Computed values

an isolated slab with 8 metal-atom layers built from bulk P42/nmc Hf$_{0.5}$Zr$_{0.5}$O$_{2}$ in the (112) orientation (planes indexed in a 3.6 × 3.6 × 5.2 Å lattice, alternating hafnium and zirconium planes, 2 F replacing oxygen at each of 1 site(s) per 37 Å² per face) was studied in r2SCAN+rVV10 (remark: not checked against measurements; it may have no barrier to the lower form; only metastable), where its mean bond length in cation layer 7 (counted from the face with the higher vacuum level) equals 2.114 Å and its mean bond length in cation layer 8 (counted from the face with the higher vacuum level) equals 2.071 Å.